Simulation summary

hexagonal Zr₄SiC₂Sb (P6̄m2, #187) by DFT-r2SCAN -> unscreened plasma energy of the conduction electrons 4.55 eV, smallest principal Drude plasma energy ħω_p 3.30 eV, energy of the lowest-lying plasmon 18.38 eV, αs (opaque sample) 44 %, light transmittance τv of a 10 nm layer 28 %, bandwidth of hyperbolic dispersion 0.00 eV
hexagonal Y₃Mg₃CuZn₂ (P6̄2m, #189) by DFT-r2SCAN -> unscreened plasma energy of the conduction electrons 3.65 eV, smallest principal Drude plasma energy ħω_p 2.89 eV, energy of the lowest-lying plasmon 3.80 eV, optical transparency window width ΔE above the plasmon 0.00 eV, −ε′/ε″ (633 nm) 0.83, αs (opaque sample) 35 %
Zn5Ga3 (Cmmm) by DFT-r2SCAN -> unscreened plasma energy of the conduction electrons 11.44 eV, smallest principal Drude plasma energy ħω_p 11.08 eV, energy of the lowest-lying plasmon 13.25 eV, −ε′/ε″ (633 nm) 1.2, αs (opaque sample) 11 %, light transmittance τv of a 10 nm layer 9 %
cubic Rb₂NaCdF₆ (Fm3̄m, #225) by DFT-r2SCAN -> unscreened plasma energy of the conduction electrons 0.70 eV, energy of the lowest-lying plasmon 0.63 eV, optical transparency window width ΔE above the plasmon 0.36 eV, αs (opaque sample) 84 %, light transmittance τv of a 10 nm layer 73 %, ⟨ε2^inter⟩ (800–2500 nm) 1.6
tetragonal Mg₅Rh₂Ir (I4/mmm, #139) by DFT-r2SCAN -> unscreened plasma energy of the conduction electrons 4.44 eV, smallest principal Drude plasma energy ħω_p 4.02 eV, energy of the lowest-lying plasmon 14.48 eV, −ε′/ε″ (633 nm) 0.44, αs (opaque sample) 35 %, light transmittance τv of a 10 nm layer 27 %
tetragonal BaAu₆Si₂ (P4/mmm, #123) by DFT-r2SCAN -> unscreened plasma energy of the conduction electrons 4.91 eV, smallest principal Drude plasma energy ħω_p 4.20 eV, energy of the lowest-lying plasmon 11.38 eV, −ε′/ε″ (633 nm) 0.17, αs (opaque sample) 37 %, light transmittance τv of a 10 nm layer 22 %
orthorhombic W₂Mo₃Si₃ (Ibam, #72) by DFT-r2SCAN -> unscreened plasma energy of the conduction electrons 3.48 eV, smallest principal Drude plasma energy ħω_p 3.37 eV, energy of the lowest-lying plasmon 23.05 eV, αs (opaque sample) 38 %, light transmittance τv of a 10 nm layer 20 %, bandwidth of hyperbolic dispersion 0.00 eV
tetragonal Pt₆InGe (P4/mmm, #123) by DFT-r2SCAN -> unscreened plasma energy of the conduction electrons 2.98 eV, energy of the lowest-lying plasmon 20.48 eV, αs (opaque sample) 40 %, light transmittance τv of a 10 nm layer 10 %, bandwidth of hyperbolic dispersion 0.00 eV, ⟨ε2^inter⟩ (800–2500 nm) 26
hexagonal Ru₄Ir₃ (P6₃/m, #176) by DFT-r2SCAN -> unscreened plasma energy of the conduction electrons 6.47 eV, smallest principal Drude plasma energy ħω_p 5.77 eV, αs (opaque sample) 28 %, light transmittance τv of a 10 nm layer 7 %, bandwidth of hyperbolic dispersion 0.00 eV, ⟨ε2^inter⟩ (800–2500 nm) 52
hexagonal Ti₄C₂AsS (P6̄m2, #187) by DFT-r2SCAN -> unscreened plasma energy of the conduction electrons 3.27 eV, smallest principal Drude plasma energy ħω_p 2.78 eV, energy of the lowest-lying plasmon 21.92 eV, αs (opaque sample) 47 %, light transmittance τv of a 10 nm layer 28 %, bandwidth of hyperbolic dispersion 0.00 eV
cubic ScFeRhIr (F4̄3m, #216) by DFT-r2SCAN -> unscreened plasma energy of the conduction electrons 3.76 eV, energy of the lowest-lying plasmon 13.04 eV, −ε′/ε″ (633 nm) 0.03, αs (opaque sample) 41 %, light transmittance τv of a 10 nm layer 20 %, ⟨ε2^inter⟩ (800–2500 nm) 40
orthorhombic Sc₄TeS₂ (Cmcm, #63) by DFT-r2SCAN -> unscreened plasma energy of the conduction electrons 2.38 eV, smallest principal Drude plasma energy ħω_p 1.83 eV, energy of the lowest-lying plasmon 18.03 eV, −ε′/ε″ (633 nm) 0.30, αs (opaque sample) 45 %, light transmittance τv of a 10 nm layer 38 %